First-principles data

TASK run on CsKHgPb [Ama2] finished: calculated direct gap Eg,dir = 1.151 eV
DD-PBE0 run on C11H15CuCl2N2O2 [P1], at 2 GPa finished: calculated direct gap Eg,dir = 2.331 eV